Computed values

HSE06-D3(BJ)//r2SCAN+rVV10 gives the reaction O-Hf(C5H5)(NMe2)2* + NH3 → O-Hf(NH2)(NMe2)2* + CpH (co-reactant's ligand exchange; following O-H* + HfCp(NMe2)3 → O-Hf(C5H5)(NMe2)2* + HNMe2; the grafted Hf is bonded to one O of the surface) on α-cristobalite SiO2(101) with 4.9 single silanols per nm² (1.63 nm² cell) (remark: r2SCAN+rVV10 missed its lab check on barriers; a barrierless path may exist; a higher saddle may lie on the way) a surface reaction barrier from the adsorbed reactant, E$_{act}$ of 1.59 eV, a ΔE$_{TS}$ with reactants at infinite separation as reference of 0.86 eV, a backward barrier from the adsorbed products of 0.45 eV and a ΔE‡_overall, largest rise from any state to a subsequent one, desorption step included of 1.71 eV.
r²SCAN gives molybdenum disilicide (MoSi$_{2}$) in I4/mmm (crystal structure: C11b) a Bader charge of Mo (on the site beside 10 Si) of 0.11 e and a Bader charge of Si (on the site beside 5 Si and 5 Mo) of -0.06 e.
rev-vdW-DF2 with HSE06 band edges gives Si on S's site in zinc-blende CdS in F-43m (with the pure elements as reservoirs) (remark: not checked against measurements) an E$_{form}$ (E$_{F}$ at midgap) of 3.78 eV and a lowest-formation-energy charge state at midgap of 2 e.
r²SCAN gives a Ga atom (bonded to 4 O; to 5 O without the defect; 2.52 Å from the defect) at interstitial H (charge +1; as a hydroxyl; nearest metals Ga at 2.5 Å, In at 2.7 Å, Ga at 2.8 Å, Zn at 2.8 Å and In at 2.9 Å) in amorphous In-Ga-Zn oxide (In:Ga:Zn = 2:2:1) (remark: such values missed their lab check; a learned potential made the glass) a ⁷¹Ga quadrupole coupling C_Q (eQV_zz/h) of 16.1 MHz and an asymmetry parameter of the nuclear quadrupole interaction of 0.85.
r²SCAN predicts that wurtzite GaN alloyed with La at 8.33% of the cation sites (film orientation (0001), +3% biaxial strain, Ga$_{44}$La$_{4}$N$_{48}$ simulation cell, one quasi-random structure) (remark: not checked against measurements) has a stiffened longitudinal acoustic velocity along c of 7.22 km/s.
r2SCAN+rVV10 gives a single Br atom adsorbed on a suspended 2H-WS$_{2}$ monolayer (remark: not checked against measurements) a binding energy of the free neutral atom to the sheet (positive if bound) of 0.69 eV.
r²SCAN predicts that a Zn atom (bonded to 4 O; to 5 O without the defect; 3.72 Å from the defect) at an O vacancy (charge +2; the missing O was bonded to 2 In and 2 Zn; nearest metals In at 2.2 Å, Zn at 2.5 Å, Zn at 2.5 Å, In at 2.7 Å and In at 3.2 Å) in amorphous In-Zn oxide (In:Zn = 1:3) (remark: not checked against measurements; a learned potential made the glass; without the cell's charged background, about 0.2 eV higher per unit of positive charge; with the core hole its sign may differ) has an initial-state Zn 1s core-level shift (CLS) from the mean Zn binding energy in the defect-free film of -0.17 eV and a Zn 1s binding energy shift in the initial-state approximation, relative to the same atom without the defect of -0.17 eV.
rev-vdW-DF2 predicts that an adlayer of atomic Si on Ni/Si-terminated NiSi(010) (axes b < a < c) (lateral cell area: 1.16 nm²) has a work function Φ at 0.9 nm⁻² of 4.93 eV, a mean Bader partial charge summed over each adsorbate, at 0.9 adsorbates per square nanometer of 0.29 e, a work function Φ at 3.5 nm⁻² of 4.84 eV, a mean Bader partial charge summed over each adsorbate, at 3.5 adsorbates per square nanometer of 0.25 e, a work function Φ at 6.9 nm⁻² of 4.81 eV and a mean Bader partial charge summed over each adsorbate, at 6.9 adsorbates per square nanometer of 0.18 e.
LAK predicts that an oxygen vacancy in a TiN(111)/m-HfO$_{2}$(001)/TiN(111) electrode stack (interface #2, 0.9 Å from the electrode's outermost atomic layer, first shell of 1 Hf and 3 Ti, 6.3×10¹³/cm²) (remark: one site in one model; not checked against measurements) has a formation energy with E$_{F}$ at the electrode Fermi level, relative to O$_{2}$ molecules of 5.06 eV, an E$_{scav}$ of this O onto an interior N site of the electrode, that N pushed towards or into the interface (negative = favourable) of 5.18 eV, an energy change on transferring O from this site to a pre-existing N vacancy in the gate metal (negative if favorable) of 0.35 eV and a reaction energy for moving this site's oxygen atom to the nearer interface (negative = exothermic) of -0.50 eV.
r²SCAN predicts that the O-C pair (O$_{\mathrm{C}}$–C$_{\mathrm{Si}}$) in 4H-silicon carbide (4H polytype, charge state +2, point group Cs) has a mean C–C distance (defect C to 3 neighbours) of 1.525 Å, a mean separation of the defect's oxygen atom from 3 neighbouring silicon atoms of 1.842 Å and a net spin magnetic moment of 0 μB.
r2SCAN+rVV10 gives a 3-layer stack of BN in Ab Ca Ab stacking (stacking read from the bottom up, capitals denote anions, doped in a symmetric double-gate geometry, carrier temperature 300 K, ions clamped, steps taken as upper minus lower vacuum after extrapolating each to halfway between the outermost atomic planes) (remark: this method missed its lab check) an electrostatic potential step Δφ at a 2D hole density of 3×10¹³ cm⁻² of 0.0 mV, an electrostatic potential step Δφ at a 2D hole density of 1×10¹³ cm⁻² of 0.0 mV, an electrostatic potential step Δφ at a 2D hole density of 0.3×10¹³ cm⁻² of 0.0 mV and a ΔV (undoped) of 0.0 mV.
HSE gives F on O's site in rutile TiO2 in P42/mnm (charge 0, spin 1/2, about Cs symmetry, nucleus: O with 3 Ti at 1.88 to 2.02 Å, 2.02 Å from the atom with the most spin) a ¹⁷O A$_{iso}$ of 7.06 MHz, a uniaxial hyperfine constant b of the oxygen-17 nucleus (A∥ = a + 2b) of -3.31 MHz, a Voronoi spin population of the atom of 0.016 electrons, a s contribution to the site's PAW-sphere spin magnetisation of -0.001 electrons and a N$_{p}$↑ − N$_{p}$↓ in the atom's PAW sphere of -0.010 electrons.